## chlorine-terminated Si0.5Ge0.5 (100) in the 2×1 reconstruction with singly capped dimer atoms, one impact of a neutral 25 eV Xe atom, incident along the normal, on a line that passes 0.53 Å from Cl 2.0 Å above the top and 1.22 Å from Ge at the top, slab at 0 K
r2SCAN molecular dynamics results
remark: not checked against measurements; the slab is thin for this impact; one trajectory, not a mean
kinetic energy of the reflected Xe: 1.99 eV
share of its energy that the reflected Xe keeps: 7.9 %
exit angle of the reflected Xe (from the normal): 13 degrees
scattering angle of the reflected Xe (from its incident direction): 167 degrees